{"compound": "ordered CdSe0.5Te0.5", "space_group": "R3m", "system": "substitutional S on the Se site, 1 in 7", "method": "r2SCAN", "substitution energy [eV]": 0.04}
{"compound": "Ti4C3N", "space_group": "R-3m", "system": "substitutional P on the N site, 1 in 4", "method": "r2SCAN", "substitution energy [eV]": 3.47}
{"compound": "KInTe2", "space_group": "I4/mcm", "system": "substitutional Ti on the In site, 1 in 8", "method": "PBEsol", "substitution energy [eV]": -0.02}
{"compound": "β-GaS", "space_group": "P63/mmc", "system": "P substituting for S, 1 in 16", "method": "r2SCAN+D3(BJ)", "substitution energy [eV]": 2.07}
{"compound": "thortveitite-type Cd2As2O7", "system": "substitutional Cl on the O site (site 2 of 3), 1 in 21", "method": "PBE", "substitution energy [eV]": 1.88}
{"compound": "Ti2CN", "space_group": "R-3m", "system": "substitutional P on the C site, 1 in 7", "method": "SevenNet-l3i5 (machine-learned potential)", "substitution energy [eV]": 0.85}
{"compound": "β-TiBr3", "space_group": "P6_3/mcm", "system": "substitutional Hf on the Ti site, 1 in 6", "method": "PBE+D3(BJ)", "substitution energy [eV]": -0.72}
{"compound": "Ga3PAs2", "space_group": "P3m1", "system": "Ge substituting for P, under +0.5% of biaxial strain in the (0001) plane ({111} on the underlying cubic axes), 1 in 4", "method": "LDA", "remark": "doubtful: it includes the strain energy of another functional's geometry", "substitution energy [eV]": 1.23}
{"compound": "kyanite (Al2SiO5)", "system": "substitutional Pb on the Al site (site 3 of 4), 1 in 8", "method": "PBEsol+D3", "remark": "doubtful: it includes the strain energy of another functional's geometry", "substitution energy [eV]": 8.40}
{"compound": "ordered Ge0.125Si0.875", "space_group": "R3", "system": "substitutional Sb on the Ge site, 1 in 4", "method": "SevenNet-0 (machine-learned potential)", "substitution energy [eV]": -0.02}
{"compound": "Co9S8", "space_group": "I4/mmm", "system": "substitutional Ga on the Co site (6-fold site), 1 in 18", "method": "SevenNet-0 (machine-learned potential)", "substitution energy [eV]": 1.12}
{"compound": "Hf2Zr3NbN6", "space_group": "P3m1", "system": "substitutional W on the Nb site, 1 in 4", "method": "PBEsol", "substitution energy [eV]": 2.34}
{"compound": "GaInP2", "space_group": "C2/m", "system": "As substituting for P, 1 in 18", "method": "LDA", "remark": "doubtful: it includes the strain energy of another functional's geometry", "substitution energy [eV]": 0.01}
{"compound": "SnZrGe2Si2N8", "space_group": "Pm", "system": "substitutional B on the Ge site (site 1 of 2), 1 in 6", "method": "PBE", "substitution energy [eV]": 0.94}
{"compound": "Zr2CrB2", "space_group": "P4/mbm", "system": "substitutional Hf on the Zr site, 1 in 12", "method": "r2SCAN", "remark": "not the ground state; doubtful: it includes the strain energy of another functional's geometry", "substitution energy [eV]": -0.12}
{"compound": "Al6C3N2", "space_group": "R-3m", "system": "substitutional S on the N site, 1 in 6", "method": "SCAN", "remark": "doubtful: it includes the strain energy of another functional's geometry", "substitution energy [eV]": 1.79}
{"compound": "tetragonal LaVO4", "space_group": "I4_1/amd", "system": "substitutional Sn on the vanadium site, 1 in 6", "method": "PBE", "remark": "doubtful", "substitution energy [eV]": 6.69}
{"compound": "Li3Au", "space_group": "Fm-3m", "system": "substitutional Mg on the Li site (next to 8 Li), 1 in 24", "method": "PBE", "remark": "doubtful: it includes the strain energy of another functional's geometry", "substitution energy [eV]": 0.01}
{"compound": "PtHg4", "space_group": "Im-3m", "system": "Pd substituting for Pt, 1 in 5", "method": "r2SCAN", "remark": "doubtful: it includes the strain energy of another functional's geometry", "substitution energy [eV]": 0.13}
{"compound": "stannite-type Cu2CdSnSe4", "system": "substitutional Sb on the Sn site, 1 in 4", "method": "PBEsol", "substitution energy [eV]": 1.09}
{"compound": "FeSi-type CoSi", "system": "substitutional Pt on the Co site, 1 in 16", "method": "MACE-MPA-0 (machine-learned potential)", "substitution energy [eV]": 0.77}
{"compound": "IrPtSi2", "space_group": "P2_1/m", "system": "substitutional Ag on the Ir site, 1 in 8", "method": "PBE", "remark": "doubtful: it includes the strain energy of another functional's geometry", "substitution energy [eV]": 2.42}
{"compound": "ScIn4GaN6", "space_group": "P3m1", "system": "substitutional Sn on the In site (site 2 of 4), 1 in 12", "method": "PET-MAD-S 1.6 (machine-learned potential)", "substitution energy [eV]": -0.31}
{"compound": "BaNiSe2", "space_group": "R-3m", "system": "substitutional As on the Se site, 1 in 16", "method": "PBEsol", "substitution energy [eV]": 1.01}
{"compound": "TiNiSi2", "space_group": "Pmmm", "system": "Zn substituting for Ni, 1 in 8", "method": "PET-OMat-S (machine-learned potential)", "substitution energy [eV]": 0.84}
{"compound": "3C-SiC", "space_group": "F-43m", "system": "substitutional B on the Si site, 1 in 16", "method": "r2SCAN", "substitution energy [eV]": 2.61}
{"compound": "Ag6InSn", "space_group": "P4/mmm", "system": "substitutional Pb on the In site, 1 in 4", "method": "SevenNet-0 (machine-learned potential)", "substitution energy [eV]": 0.44}
{"compound": "Sn3S4Se2", "space_group": "P-3m1", "system": "Al substituting for Sn (next to 6 S), 1 in 12", "method": "PBE+D3(BJ)", "substitution energy [eV]": -0.50}
{"compound": "Ag", "space_group": "Fm-3m", "system": "Zn substituting for Ag, 1 in 27", "method": "PET-OMat-S (machine-learned potential)", "substitution energy [eV]": -0.20}
{"compound": "YSc4N5", "space_group": "R-3m", "system": "substitutional Si on the N site (site 1 of 3), 1 in 15", "method": "SevenNet-l3i5 (machine-learned potential)", "substitution energy [eV]": 5.10}
{"compound": "Mg2CdZnS4", "space_group": "R3m", "system": "P substituting for S (next to 1 Mg and 3 Zn), 1 in 16", "method": "r2SCAN", "substitution energy [eV]": 2.74}
{"compound": "Ga2AlP3", "space_group": "P3m1", "system": "substitutional Ge on the Ga site (site 1 of 2), 1 in 8", "method": "SevenNet-0 (machine-learned potential)", "substitution energy [eV]": 0.79}